{"formula": "AlB2-type tungsten diboride", "xc": "BLYP", "lowest optical phonon at the zone centre (negative if imaginary) [cm⁻¹]": 132.5}
{"formula": "Ba2TaPbO6", "sg": "P4/mmm, No. 123", "xc": "MACE-MPA-0 (machine-learned potential)", "lowest optical phonon at the zone centre (negative if imaginary) [cm⁻¹]": -211.3}
{"formula": "Mg2AgCl5", "sg": "Cmcm, No. 63", "xc": "PBEsol", "lowest optical phonon at the zone centre (negative if imaginary) [cm⁻¹]": -51.15, "mean electronic relative permittivity": 3.334, "long-wavelength refractive index (mean over directions)": 1.826}
{"formula": "RuPtNiAl", "sg": "F-43m", "xc": "r²SCAN", "lowest optical phonon at the zone centre (negative if imaginary) [cm⁻¹]": 138.6}
{"formula": "SrGe2Te3", "sg": "P-3m1, No. 164", "xc": "PET-OMat-S (machine-learned potential)", "lowest optical phonon at the zone centre (negative if imaginary) [cm⁻¹]": -56.19}
{"formula": "ScMnPd2", "sg": "P4/mmm, No. 123", "xc": "PBEsol", "lowest optical phonon at the zone centre (negative if imaginary) [cm⁻¹]": 124.6}
{"formula": "lithium uranate", "sg": "Cmmm, No. 65", "xc": "r2SCAN+D3(BJ)", "lowest optical phonon at the zone centre (negative if imaginary) [cm⁻¹]": -100.2, "mean electronic relative permittivity": 3.699, "long-wavelength refractive index (mean over directions)": 1.923}
{"formula": "Li2SnSTe2", "sg": "P3m1, No. 156", "xc": "PBEsol", "lowest optical phonon at the zone centre (negative if imaginary) [cm⁻¹]": 47.30}
{"formula": "ordered In0.25Al0.75P0.5Sb0.5", "sg": "Cmm2, No. 35", "xc": "PBEsol", "lowest optical phonon at the zone centre (negative if imaginary) [cm⁻¹]": 58.54}
{"formula": "Ag2ZrWO6", "sg": "R3, No. 146", "xc": "CHGNet 0.3.0+D3(BJ) (machine-learned potential)", "lowest optical phonon at the zone centre (negative if imaginary) [cm⁻¹]": 42.23}
{"formula": "Cd2SnSSe2", "sg": "P-3m1, No. 164", "xc": "PET-MAD-S 1.6 (machine-learned potential)", "lowest optical phonon at the zone centre (negative if imaginary) [cm⁻¹]": 58.04}
{"formula": "TaNb2Si2", "sg": "P4/mbm", "xc": "MACE-MPA-0 (machine-learned potential)", "lowest optical phonon at the zone centre (negative if imaginary) [cm⁻¹]": 95.30}
{"formula": "Ti5Ge3O", "sg": "P63/mcm", "xc": "MACE-MPA-0 (machine-learned potential)", "lowest optical phonon at the zone centre (negative if imaginary) [cm⁻¹]": 81.93}
{"formula": "Ti2BAs", "sg": "Cmcm, No. 63", "xc": "HSE06", "lowest optical phonon at the zone centre (negative if imaginary) [cm⁻¹]": 91.11}
{"formula": "Na5InF8", "sg": "I-4", "xc": "PET-MAD-S 1.6 (machine-learned potential)", "lowest optical phonon at the zone centre (negative if imaginary) [cm⁻¹]": 86.51}
{"formula": "Pt4PdNi5", "sg": "P4/mmm, No. 123", "xc": "LDA", "lowest optical phonon at the zone centre (negative if imaginary) [cm⁻¹]": 50.28}